compound; space group; system; functional; remark; result
β-Si3N4; -; Ti_{i} defect, minimum-energy configuration at every charge state; r2SCAN; not checked against measurements; "relaxation volume ΔV_rel of the +2 charge state, Fermi energy at the valence band edge 2.9 Å³; V_rel (q = +2, EF = CBM) 7.5 Å³"
Na-for-Ti substitution in amorphous TiN; -; sample mean, one value per site; PBEsol on r2SCAN geometries; "not checked against measurements; a learned potential made the glass; some hops differ from the host atom's; sites were chosen for an easy hop of the host's atom"; "binding energy with an adjacent titanium vacancy, positive when binding is favorable 0.13 eV; excess activation energy of vacancy-mediated hopping over Ti's own (hop barrier difference less vacancy binding) -1.09 eV"
low-density amorphous InGaZnO4 (5.53 g/cm³); -; "O atom (neighbours Ga at 1.90 Å (which has 4 O), Ga at 1.95 Å (4 O), Ga at 1.98 Å (4 O); 2.73 Å from the defect) at an O vacancy holding one H (charge -1; as H on metal; the missing O was bonded to 1 Ga and 3 Zn; nearest metals Zn at 2.0 Å, Ga at 2.2 Å, Zn at 2.5 Å, Zn at 2.5 Å and Zn at 2.7 Å)"; r2SCAN; "such values missed their lab check; a learned potential made the glass; it may ionize in a larger cell; metals trap two of the electrons, and in HSE06 such forms are almost never as stable as charge +1"; "¹⁷O QCC (C_Q) 5.74 MHz; asymmetry ηQ of the quadrupole coupling tensor 0.67"
amorphous oxide with a metal composition of In:Ga:Zn = 5:1:3; -; "O atom (bonded to 2 Ga and 2 Zn; 3.23 Å from the defect) at interstitial H (charge +1; as a hydroxyl; nearest metals Ga at 2.4 Å, Zn at 2.5 Å, Zn at 2.6 Å, Zn at 3.1 Å and Ga at 3.2 Å)"; r2SCAN; "such values missed their lab check; a learned potential made the glass; includes a lasting rearrangement of the glass"; "¹⁷O QCC (C_Q) 3.39 MHz; asymmetry ηQ of the quadrupole coupling tensor 0.85"
gas-phase reaction IrCl2 → IrCl + Cl; -; -; a collision-limit estimate on CCSD(T)//PBE0-D3(BJ); "not checked against measurements; spin-orbit coupling is treated only roughly"; "common logarithm of an upper bound on the high-pressure-limit rate constant in s⁻¹ at 200 °C -26.2; common logarithm of an upper bound on the high-pressure-limit rate constant in s⁻¹ at 300 °C -18.7; common logarithm of an upper bound on the high-pressure-limit rate constant in s⁻¹ at 400 °C -13.4"
CH3N(C)CHCH(O)N(CH)CH3* → CH3N(C)CH(O)CHN(C)CH3* + H* on Co(0001); -; -; harmonic transition-state theory on optB88-vdW//rev-vdW-DF2; the same calculation in rev-vdW-DF2 missed its lab check on barriers; "log₁₀ of the forward rate constant kf (s⁻¹) at 200 °C 12.0; log₁₀ of the forward rate constant kf (s⁻¹) at 300 °C 12.2; log₁₀ of the forward rate constant kf (s⁻¹) at 400 °C 12.4; log10 of the reverse rate constant in s⁻¹ at 300 °C, per site at unit coverages 6.3"
amorphous oxide of Ga and Zn in the atomic ratio 5:1; -; "Zn atom (neighbours O at 1.96, 1.97, 2.01 and 2.16 Å; nearest metal Zn at 2.86 Å; 5.07 Å from the defect) at an O vacancy holding two H (charge +1; as one H on metal and a hydroxyl; the missing O was bonded to 3 Ga; nearest metals Ga at 1.8 Å, Ga at 1.9 Å, Ga at 2.3 Å, Zn at 2.8 Å and Ga at 3.0 Å)"; HSE06 on r2SCAN geometries; "a learned potential made the glass; this form is never the stable one in HSE06"; "l = 0 component of the spin population in the atom's PAW augmentation sphere 0.004 electrons; p-projected spin density integrated over the atomic PAW sphere 0.002 electrons; d spin density integrated over the atom's PAW sphere 0.001 electrons"
aqueous SiH2(OH)-Ge(GeH3)3 + F⁻ reaction (Si–Ge cleavage, SiGe cluster model); -; associative attack at 1 molar etchant, with 3 more water molecules included explicitly; ωB97M-V/SMD//B3LYP-D4; this method missed its lab check; "reactant-complex free energy at 25 °C, referenced to the free reactants 23.9 kJ mol⁻¹; relative Gibbs energy of TS1 (Si-F formation, 25 °C, separated reactants taken as zero) 47.7 kJ mol⁻¹; ΔG for forming the first intermediate, an adduct, from the separate reactants at 25 °C 22.4 kJ mol⁻¹; ΔG of TS2 vs. separated reactants (Si–Ge cleavage, 25 °C) 23.1 kJ mol⁻¹; G(INT2) − G(separated reactants) at 25 °C (bond broken, new group on the center) 3.0 kJ mol⁻¹; Gibbs free energy of TS3 (H transfer) relative to the separated reactants at 25 °C 22.6 kJ mol⁻¹"
gas-phase dissociation Ir(MeCp)(CO) → Ir(MeCp) + CO; -; -; r2SCAN-D4//ωB97X-D3(BJ); "not checked against measurements; a ground state's spin is unsure"; BDE at 0 K 3.35 eV
ZnEt2 adsorbed on bare hexagonal La2O3(0001); -; coverage 0.83 per nm², intact; r2SCAN+rVV10; -; "deformation energy of the surface 0.11 eV; molecular deformation energy on adsorption 0.37 eV; interaction energy of the deformed adsorbate and surface -1.65 eV; nonlocal vdW term of the adsorption energy -0.46 eV"
amorphous In2O3; -; reaction In-O + HF → In-F + H-O of one molecule with one In-O bond, at one 2.3 Å bond picked as typical, with the attacked In bonded to 7 O, and the leaving O to 4 In at angles of 99°, 107° and 121° to the bond, in the product; r2SCAN+rVV10; "a learned potential made the glass; other bonds change too; the molecule falls apart with no barrier"; "In–O distance (attacked atom to leaving atom) 3.70 angstrom; distance between the attacked In and the F of the molecule 2.19 angstrom; distance between the F of the molecule and the transferred H 1.90 angstrom; separation between the departing oxygen and the hydrogen being transferred 0.98 angstrom"
PtSi; Pnma; off-center N on Si's site; RPBE; "not checked against measurements; the crystal distorts easily, so it may depend on the cell; a host atom left its site as it relaxed; may depend on the cell's size"; "ΔEf relative to the most stable N site (Pt-rich limit set by E_f = 0 for a native defect) 1.92 eV; ΔEf relative to the most stable N site (Si-rich limit set by E_f = 0 for a native defect) 3.07 eV; formation energy relative to the most stable N site, at the midpoint of the chemical potential range 2.49 eV"
IrSn4; Ccce; after r2SCAN structural relaxation, unit cell with c < a < b; r2SCAN+SOC; -; "Sharvin conductance per unit area through the (001) plane 0.348 ×10¹⁵ S/m²; Sharvin conductance per unit area through the (100) plane 0.360 ×10¹⁵ S/m²; Sharvin conductance per unit area through the (010) plane 0.306 ×10¹⁵ S/m²; Sharvin conductance per unit area through the (110) plane 0.366 ×10¹⁵ S/m²; Sharvin conductance per unit area through the (101) plane 0.368 ×10¹⁵ S/m²; Sharvin conductance per unit area through the (011) plane 0.360 ×10¹⁵ S/m²"
CCHCHCHCC* on Ru(0001); -; -; r2SCAN+rVV10//rev-vdW-DF2; the same calculation in rev-vdW-DF2 missed its lab check; formation energy relative to CH4(g) and H2(g) 6.25 eV
third transition state in the aqueous cleavage of the Si-C bond of SiF-CH2 at a corner of the cage Si4(CH2)6, whose other corners bear H (a cluster model of SiC) by water; -; "3 further explicit waters, in pure water, associative path; at this point: Si-C breaks and H transfer"; ωB97M-V/SMD//B3LYP-D4; -; "Wiberg index of the scissile Si–C bond to the leaving group 0.24; partial charge on the central Si from IAO population analysis 1.70 e; IAO partial charge of the leaving carbon atom -1.18 e"
bare TiN(100); -; "reaction [C4H3S]* + Ru(tmm)(CO)3 → [C4H3S]Ru(tmm)(CO)2* + CO (Ru(tmm)(CO)3 = tricarbonyl(trimethylenemethane)ruthenium) at a full inhibitor layer of thiophene (bound by thiophene → C4H3S* + ½ H2; 3.9 per nm²), less one molecule per cell,, 1.78 nm² cell, gas at 10 Pa"; transition-state theory on rev-vdW-DF2//r2SCAN+rVV10; "not checked against measurements; an unconfirmed saddle; with estimated vibrations"; "Arrhenius activation energy for reaction from the adsorbed state (250 °C) 2.05 eV; log10[k(250 °C)/s⁻¹] for the adsorbed precursor state reacting -6.7; decadic logarithm of the reaction probability per incident molecule at 250 °C -15.2"
the gas-phase protolysis AlH(CH3)2 + HCOOH → AlH(HCOO)(CH3) + CH4; -; -; ωB97M-V//ωB97X-D3(BJ); -; "molar reaction enthalpy ΔrH at T = 298 K -210.7 kJ mol⁻¹; Gibbs free energy change for the reaction at 100 °C and 1 bar -193.1 kJ mol⁻¹; Gibbs free energy change for the reaction at 200 °C and 1 bar -188.9 kJ mol⁻¹; Gibbs free energy change for the reaction at 300 °C and 1 bar -184.6 kJ mol⁻¹; Gibbs free energy change for the reaction at 400 °C and 1 bar -180.4 kJ mol⁻¹"
SiBrI⁺ formation from gas-phase SiFBrI (e⁻ + SiFBrI → SiBrI⁺ + F + 2e⁻); -; -; PBE0-D3(BJ)//ωB97X-D3(BJ); not checked against measurements; 0 K thermochemical limit for the reaction 13.48 eV
B2 RuAl; Pm-3m; -; r2SCAN + Boltzmann transport; this method missed its lab check; "phonon-limited electron mean free path at 295 K, calculated as ρλ divided by the phonon-limited resistivity 8.34 nm; current-weighted electron mean free path at 295 K 9.03 nm"
F-doped silicon oxide (SiOF) with 7 at.% F (amorphous Si36F8O68 model); -; reaction Si-O + H2O → Si-OH + H-O of one molecule with one Si-O bond, in the final state of the reaction at Si in 4-fold O coordination, cleaving a typical 1.62 Å bond to O that linked 2 Si at an angle of 135°; r2SCAN+rVV10; the glass is a bond-switching model; "Si–O distance (attacked atom to leaving atom) 3.00 angstrom; distance between the attacked Si and the O of the molecule 1.61 angstrom; distance between the O of the molecule and the transferred H 2.76 angstrom; separation between the departing oxygen and the hydrogen being transferred 0.97 angstrom"
the gas-phase oxidative addition Pt(acac)2 + SiH4 → PtH(SiH3)(acac)2; -; acac: acetylacetonate; r2SCAN-D4//ωB97X-D3(BJ); the same calculation in ωB97M-V missed its lab check on activation energies; activation enthalpy ΔH‡ at 298 K for the singlet pathway from isolated reactants 101.8 kJ mol⁻¹
amorphous oxide with a metal composition of In:Ga:Zn = 5:1:6; -; "In atom (bonded to 5 O; 3.76 Å from the defect) at interstitial H (charge +1; as a hydroxyl; nearest metals Zn at 2.2 Å, Zn at 2.5 Å, In at 2.6 Å, In at 2.7 Å and Ga at 2.9 Å)"; LAK on r2SCAN geometries; "such values missed their lab check, which had only other elements; a learned potential made the glass; the sign means little, as η is near 1"; C_Q(¹¹⁵In) 172 MHz
zinc-blende SiGe; F-43m; interstitial B, an ordered alloy, charge +1, C3v symmetry; HSE06 at r2SCAN's lattice; "the structure may be metastable in r2SCAN; further local modes may be missing"; length of the B–Si bond at the defect center in a supercell of 64 lattice sites with single-k-point sampling 2.002 angstrom
amorphous SiO2 with 4.1 OH per 100 Å² of surface; -; "reaction [CHO2]* + Ru(tmm)(CO)3 → [CHO2]Ru(tmm)(CO)2* + CO (Ru(tmm)(CO)3 = tricarbonyl(trimethylenemethane)ruthenium) at a full inhibitor layer of HCOOH (bound by HCOOH + OH* → CHO2* + H2O; 4.1 per nm²), supercell area of 1.45 nm²"; rev-vdW-DF2//r2SCAN+rVV10; "not checked against measurements; one patch of a glass that a learned potential made; the slab has a lower form"; reaction energy before product desorption, relative to the separated reactants 1.08 eV